## platinum diselenide in Pnnm, No. 58
PBEsol results
density of states within about 0.2 eV of the Fermi energy: 0.537 states/eV per atom

## Ga2Te5 in Cmc21, +0.8% uniaxial strain along [100]
rev-vdW-DF2 results
mean atomic volume: 32 Å^3/atom

## Hf6Bi2P in P-62m, No. 189
PBEsol results
mean atomic volume: 21 Å^3/atom

## Y3AlO6 in R3, No. 146
AM05 results
remark: doubtful
hole eff. mass (directional harmonic avg.): 2.157 m₀

## C6Cl4S6Os2 in C2/m, No. 12, at 2 GPa
HSE06 results
calculated Eg: 2.5 eV

## NbAlMo6 in P4/mmm, No. 123
PET-OMat-S (machine-learned potential) results
elastic tensor component C44: 72.59 GPa
Poisson's ratio (Voigt–Reuss–Hill average): 0.342
longitudinal wave velocity of the polycrystalline aggregate: 5.838 km s⁻¹
transverse elastic wave velocity in the polycrystal: 2.859 km s⁻¹
Debye temperature (elastic): 379.8 K

## La2ScSn2 in Immm, No. 71
PBEsol results
bulk modulus B: 62 GPa

## Nb2MoWO10 in P-4m2
r2SCAN results
formation energy: -2.5 eV per atom

## YPd2Sn2 in P4/nmm, No. 129
PBEsol results
mean atomic volume: 21 Å^3/atom

## Ba2LuO3F in P4/nmm, No. 129
PBEsol results
mean atomic volume: 18 Å^3/atom

## Ta2CoSi2 in P4/mbm, No. 127
r2SCAN results
bulk modulus B: 227 GPa

## HRhS2 in Pmn21, +0.8% biaxial strain in the (010) plane
PET-MAD-S 1.6+D3(BJ) (machine-learned potential) results
mean atomic volume: 16 Å^3/atom

## V5MnFe4 in P4/mmm, No. 123, +1.5% biaxial strain in the (001) plane
r2SCAN results
remark: doubtful
density of states within about 0.2 eV of the Fermi energy: 0.667 states/eV per atom
spin polarization P close to the Fermi level: 32.54 %
maximum spin magnetic moment on a single atom: 2.601 μB

## post-perovskite magnesium metagermanate in Cmcm, No. 63
PBEsol results
me*: 0.28 m₀

## YCuSTe in P2_1/c, No. 14, +1.5% shear strain between [010] and [100]
mBJ results
calculated Eg: 0.8 eV

## Li2Lu2Pd2PbSi in R3m, No. 160
HSE06 results
formation energy: -0.8 eV per atom

## AgCuCoSn in Pmmm, No. 47, +4.5% shear strain between [010] and [100]
optB88-vdW results
density of states within about 0.2 eV of the Fermi energy: 0.727 states/eV per atom
average band velocity magnitude at EF: 3.293 10⁵ m/s
energy relative to the unstrained structure: 7.917 meV per atom
shear stress τ: 3.656 GPa

## Mn3Ge in Pm-3n, No. 223
r2SCAN results
remark: doubtful
net magnetic moment μ: 2.8 Bohr magnetons per atom
experiment: Mn3Ge (D0_22, I4/mmm): saturation moment per atom 0.23 μB (298 K, composition Mn3.4Ge)

## Ga3Al2P4Sb in Imm2, +1.5% biaxial strain in the (001) plane
HSE06 results
mean atomic volume: 22 Å^3/atom

## Zr4Ti2MoBi in Amm2
vdW-DF results
remark: doubtful: it includes the strain energy of another functional's geometry
formation energy: 0.0 eV per atom

## BaIn6Sn2 in P4/mmm, No. 123
optPBE-vdW results
remark: doubtful
density of states within about 0.2 eV of the Fermi energy: 0.657 states/eV per atom

## SbB2NAs2 in Imm2, No. 44, at 1 GPa
r²SCAN+D3(BJ) results
first-shell B bond distance (max.): 2.044 Å
dilatation ΔV/V: -1.234 %

## Y6SiGe5 in C2, No. 5
SevenNet-l3i5 (machine-learned potential) results
remark: without LO-TO splitting
top zone-centre optical mode: 260 1/cm

## WPt2Ni2 in C2/m, No. 12
OFR2 results
density of states within about 0.2 eV of the Fermi energy: 0.790 states/eV per atom